[optB88-vdW//r2SCAN+rVV10] SiOCH, modeled as methylated amorphous SiO₂ with 2.8 Si-CH₃ and 1.4 OH per nm², 1,3-dimethylimidazol-2-ylidene adsorbed, 1.45 nm² cell (remark: not checked against measurements; one patch of a glass that a learned potential made; the slab may have a lower form): E_ads of the molecule (negative = bound) = -1.44 eV
[PBE0-D3(BJ) on r2SCAN+rVV10 geometries] amorphous SrTiO3, reaction Sr-O + H2O → Sr-OH + H-O of one molecule with one Sr-O bond, at one 2.65 Å bond picked as typical, with the attacked Sr bonded to 7 O, and the leaving O to 1 Ti and 3 Sr at angles of 101°, 116° and 125° to the bond (remark: a learned potential made the glass; a higher saddle may lie on the way): calculated Eg(Γ) at the transition state = 5.24 eV
[r2SCAN on HSE06 geometries] alpha-GaN, pair made of an aluminum-on-gallium substitution and a missing gallium atom, charge -1, spin 1, about C1 symmetry, nucleus: Ga with 4 N at 1.93 to 1.98 Å, 1.93 Å from the atom with the most spin: nuclear quadrupole coupling constant (NQCC) of gallium-69 = 16.4 MHz, Voronoi spin population of the atom = -0.007 electrons
[r2SCAN with HSE06 band edges] wurtzite AlN, interstitial carbon atom (remark: a lower state may be missing; such peaks were too low in GaN): PL peak position for radiative hole capture by the 0 charge state = 1.72 eV
[HSEsol] MgO [Fm-3m], B on Mg's site next to a vacancy of Mg, in its lowest form at each charge (remark: not checked against measurements): algebraically smallest eigenvalue of Pij, the elastic dipole tensor, in the +1 charge state with EF at the valence-band edge (positive if the crystal expands) = 0.4 eV, second-largest principal value of the elastic dipole tensor Pij at q = +1 with the Fermi level at the valence band edge (positive sign for expansion) = 4.8 eV, largest elastic dipole eigenvalue at charge +1, Fermi energy at the valence-band maximum (positive if the lattice expands) = 10.5 eV
[DFT-r2SCAN] wurtzite AlN doped with 8.33% La on the cation sites, (0001) film at -1% biaxial strain, one quasi-random Al44La4N48 cell, single domain (remark: the same calculation in r2SCAN+rVV10 missed its lab check): clamped-film piezoelectric coefficient d33,f along the film normal = 3.58 pm/V
[r2SCAN+rVV10] freestanding HfO₂ membrane with (001) faces and 8 cation layers, derived from the polar oIII polymorph (Pca2_1), polar axis c, 1×2 cell, with 1 × (O²⁻ added on the positive face and O²⁻ taken off on the negative face) per 52 Å² cell (remark: not checked against measurements; rough, as the bare film leaves this phase): total-energy difference from the pristine slab per charge pair introduced at the surfaces (negative = stabilizing) = 3.326 eV
[harmonic transition-state theory on RPBE//rev-vdW-DF2] the reaction SiHF* → SiF* + H* on Si-terminated PtSi(011) (axes b < a < c) (remark: the barrier may be too low, as DFT didn't follow the whole path): log10(kf/s⁻¹) at 200 °C = 7.4, log10(kf/s⁻¹) at 300 °C = 8.4, log10(kf/s⁻¹) at 400 °C = 9.2, base-10 logarithm of the per-site reverse rate constant in s⁻¹ at 300 °C and unit coverages = 4.8
[r2SCAN molecular dynamics] bare Cu(111), one impact of a neutral 25 eV Ne atom, incident along the normal, aimed at a point 0.1 Å from the highest Cu atom, on a line that passes 0.10 Å from Cu at the top and 1.36 Å from Cu 2.1 Å below the top, slab at 0 K, depths below the host's highest atom, negative above it (remark: the pseudopotentials make the closest collision's repulsion too low; one trajectory, not a mean): instantaneous depth of the bombarding particle 30.9 fs into the trajectory = -1.85 Å, instantaneous depth of the bombarding particle 38.2 fs into the trajectory = -2.48 Å, instantaneous depth of the bombarding particle 45.5 fs into the trajectory = -3.11 Å
[DFT-r2SCAN] amorphous In-Zn oxide (In:Zn = 1:1), O atom (bonded to 3 In and 1 Zn at 2.06 to 2.17 Å), defect-free, quenched sample 1 (remark: such values missed their lab check; a learned potential made the glass): ¹⁷O NMR quadrupolar coupling parameter C_Q = -2.78 MHz, asymmetry parameter of the nuclear quadrupole interaction = 0.63
[ωB97M(2)//PBE0-D3(BJ)] gas-phase reaction CH3C(CH2)NC(CH3)NC(CH3)CH3 → CH3C(CH2)NCCH3 + CH3C(CH3)N (remark: not checked against measurements): ΔH_298K of reaction = 337.1 kJ/mol
[ωB97X-D3(BJ)] bimolecular gas-phase exchange Pt(CH₃)₂(CO)₂ + BH₃ → PtH(CH₃)(CO)₂ + BH₂CH₃: Δ‡S at 298 K and 1 bar (singlet PES, referenced to separated reactants) = -158.1 J/(mol K), zero-point energy of the singlet transition state relative to the separated reactants = 11.5 kJ/mol
[rev-vdW-DF2] reaction 3/2 Al(CH3CH(CH2)CH3)3(g) + CoCp2(g) → CoAl(s) + 1/2 AlCp(g) + 3/2 CpH(g) + 3/2 CH3CH(CH3)CH3(g) + 3 CH3C(CH2)CH3(g) (remark: this method missed its lab check, putting depositions too far uphill): ΔE_rxn (electronic) = -0.23 eV, ΔG_rxn (200 °C, each gas at 1 bar) = -3.29 eV, ΔG_rxn (300 °C, each gas at 1 bar) = -3.89 eV, ΔG_rxn (400 °C, each gas at 1 bar) = -4.47 eV
[HSE06 + Boltzmann transport with a constant mean free path] Ti₂Be₁₇ [R3̄m, rhombohedral], r2SCAN structure (remark: the same calculation in r2SCAN missed its lab check): apparent Hall density at T = 295 K based on the magnitude of the average RH = 1.90 ×10²² cm⁻³, Hall mobility at 295 K normalized to a 1 nm mean free path = 1.86 cm² V⁻¹ s⁻¹
[RPBE//r2SCAN+rVV10] β-ZrF₄(1̄11) slab, reaction Zr* + 4 F* + 4 Al(CH3)3(g) → Zr vacancy + Zr(CH3)4(g) + 4 AlF(CH3)2(g) at a top Zr atom (originally bonded to 6 F), 1.80 nm² cell (remark: r2SCAN+rVV10 missed its lab check on which materials etch): ΔE_rxn per atom removed (overall reaction) = 2.06 eV
[scalar-relativistic ωB97M-V] an isolated pair of neutral Mn and Hg atoms, lowest electronic state found, relative to the separate atoms (remark: not checked against measurements): E_int at R = 0.3 Å = 10970.9 eV, E_int at R = 0.35 Å = 7268.7 eV, E_int at R = 0.4 Å = 4940.8 eV, E_int at R = 0.45 Å = 3478.5 eV, E_int at R = 0.5 Å = 2518.6 eV, E_int at R = 0.6 Å = 1371.7 eV
[ωB97M-V/C-PCM//B3LYP-D4] the aqueous cleavage of the Ti-N bond of Ti(NH2)3-NHTi(NH2)3 (a cluster model of a nitrogen-rich nitride of Ti) by H3PO4, 3 further explicit waters, etchant at 1 mol/L, a path on which the metal first binds the new group (remark: this method missed its lab check; rough, as its top isn't a saddle; the metal has fewer neighbors than in many solids, so may react far more easily than its film; the metal may hold too few waters; ωB97M-V's barriers on metals are below measured ones; forms with a further bridge, which can be much lower, were left out): activation free energy at 25 °C (largest rise from the reactants or any earlier minimum) = 58.3 kJ/mol, log10(k_Eyring/s⁻¹) per bond at 25 °C with 1 mol/L etchant = 2.6
[rev-vdW-DF2] C₆H₆/Rh(111) adsorption system (remark: some starts fell apart, so it may be short-lived): change in zero-point energy upon adsorption = -0.03 eV, net charge of the adsorbed species by Bader analysis = -0.13 e, ΔΦ upon adsorption (1 adsorbate per 1.01 nm²) = -0.99 eV, upper end of the adsorbate's harmonic vibrational spectrum = 3051 1/cm
[DFT (LDA)] Al- and Ta-codoped o-ZrO₂ (Pca2₁), Al at 12.5% and Ta at 12.5% of the cation sublattice, stress-free, one quasi-random Zr24Al4Ta4O64 cell (remark: not checked against measurements): a = 5.206 Å, b-axis lattice parameter = 4.936 Å, lattice constant c = 4.979 Å
[PBEsol ΔSCF on HSE06 geometries] amorphous Al₂O₃ on an amorphous InGaZn₄O₇ substrate, added Si atom (bonded to 4 O at 1.63 to 1.69 Å; 2.6 Å into the amorphous InGaZn4O7 from the interface) at Si on Zn's site with added H (charge +3; 2.3 Å into the amorphous InGaZn4O7 from the interface) in a stack (remark: atoms' shifts narrowly missed their lab check; one small model of the interface; includes a wider rearrangement of the stack): Si 2p core-electron binding energy (CEBE) relative to Ev of amorphous InGaZn₄O₇, after one-point calibration to experiment = 101.74 eV
[r2SCAN+rVV10] perovskite SrTiO₃:La,Ga (1 La_Sr + 1 Ga_Ti per 8 f.u.), one quasi-random cell, stress-free, space group P1 (remark: not checked against measurements; its symmetry isn't settled): average bond length at the Sr sites = 2.732 Å, d_min of Sr bonds = 2.570 Å, ECN of Sr = 11.3, maximum Sr displacement from the ideal position = 0.06 Å, average bond length at the La sites = 2.671 Å, d_min of La bonds = 2.543 Å
[RPBE on rescaled rev-vdW-DF2 geometries] C at a subsurface interstitial site of Si-terminated C54-TiSi₂(111), axes a < b < c, 1.5 C atoms/nm², most stable site 2.15 to 4.3 Å deep (remark: the same calculation in rev-vdW-DF2 missed its lab check on pure metals; the clean surface is partly reconstructed; reference state: a host atom moved far off its site): E_rel with respect to C_ads = 1.47 eV
[DFT-r2SCAN] amorphous-phase InGaZnO₄, Ga atom (bonded to 4 O; 2.82 Å from the defect) at an O vacancy holding one H (charge -1; as H on metal; the missing O was bonded to 1 In, 1 Ga and 2 Zn; nearest metals Ga at 1.7 Å, Zn at 2.0 Å, Zn at 2.4 Å, In at 3.1 Å and Ga at 3.2 Å) (remark: not checked against measurements; a learned potential made the glass; it may ionize in a larger cell; metals trap two of the electrons, and in HSE06 such forms are almost never as stable as charge +1; without the cell's charged background, about 0.2 eV higher per unit of positive charge; with the core hole its sign may differ): initial-state Ga 1s core-level shift (CLS) from the mean Ga binding energy in the defect-free film = -0.01 eV, initial-state ΔBE(Ga 1s) vs. the same atom without the defect = -0.01 eV
[PBE0-D3(BJ)] gas-phase reaction InH2Et → InH2 + Et (remark: not checked against measurements): reaction enthalpy for bond cleavage at 298 K = 235.2 kJ/mol, reaction entropy at 298 K and 1 bar = 165 J/(mol K)
[HSE06 + Boltzmann transport with a constant mean free path] epsilon-TiH₂, r2SCAN structure (remark: the same calculation in r2SCAN missed its lab check): ordinary low-field Hall coefficient RH for B ∥ a at 295 K (negative for electrons) = -1.03 ×10⁻¹⁰ m³/C, ordinary Hall resistivity per unit field ρH/B at 295 K for weak B along c (negative for electron-like conduction) = -7.56 ×10⁻¹⁰ m³/C, orientationally averaged weak-field ordinary Hall coefficient at 295 K = -3.21 ×10⁻¹⁰ m³/C
[LAK] LaIr5 [P6/mmm], r2SCAN structure: (ρ₀λ)_a, constant mean free path = 9.58 ×10⁻¹⁶ Ω m², resistivity–mean free path product for transport along c, constant-λ approximation = 5.69 ×10⁻¹⁶ Ω m², resistivity scaling figure of merit ρλ (constant-λ approximation, from orientation-averaged σ) = 7.80 ×10⁻¹⁶ Ω m²
[PBE0-D3(BJ)//ωB97X-D3(BJ)] O⁺ fragment ion production via e⁻ + NiOI → NiI + O⁺ + 2e⁻ in the gas phase (remark: not checked against measurements; the double hybrid and the other functionals disagree): thermodynamic energy threshold E_thr at 0 K = 17.04 eV
[DFT-r2SCAN] wurtzite-structure AlN containing 6.25 at.% zinc and 2.08 at.% tungsten relative to total cations, stress-free, one quasi-random Al44Zn3WN48 cell (remark: the same calculation in r2SCAN+rVV10 missed its lab check): high-frequency dielectric constant perpendicular to the c axis = 4.43, ε∞,∥ = 4.70
[rev-vdW-DF2 on r2SCAN+rVV10 geometries] BPSG dielectric containing three boron and two phosphorus atoms per 14 silicon atoms (represented by Si₂₈B₆P₄O₇₅), reaction B-O + H2O → B-OH + H-O of one molecule with one B-O bond, at the bond with the lowest transition state found (remark: barely checked against measurements; the glass is a bond-switching model; probably about 0.2 eV too low, to judge by coupled cluster on molecules): ΔE‡ relative to the molecule's lowest minimum beside the bond = 0.77 eV
[HSE06-D3(BJ)//r2SCAN+rVV10] native cobalt oxide, modelled as wurtzite CoO(0001) with 5.7 bridging OH/nm², reaction [C4H9S]* + Ru(EtCp)2 → EtCp* + [C4H9S]Ru(EtCp) (Ru(EtCp)2 = bis(ethylcyclopentadienyl)ruthenium) at a full inhibitor layer of butanethiol (bound by BuSH + OH* → C4H9S* + H2O; 5.7 per nm²), less one molecule per cell,, 1.40 nm² cell (remark: not checked against measurements; from a constrained structure, not a true saddle): transition-state energy relative to the separated reactants = 6.49 eV, ΔE‡ (from the adsorbed state) = 7.08 eV
[DFT-r2SCAN] TaSi₂ [P6₂22, hexagonal], ruthenium diffusing by the vacancy mechanism, on Ta's site, paired with a vacancy of Ta (remark: this method missed its lab check; an upper bound): Ea for diffusion at constant cv = 5.65 eV
[LC-ωPBE-D3(BJ)/SMD//B3LYP-D4] aqueous cleavage of the Si-C bond of Si(OH)3-C2H5 (a cluster model of a low-k film, as made or after a plasma) by water, 3 further explicit waters, in pure water, dissociative path (remark: this method missed its lab check; no saddle was found, so a constrained structure stands in for it): ΔG of TS2 vs. separated reactants (Si–O formation, 25 °C) = 140.0 kJ/mol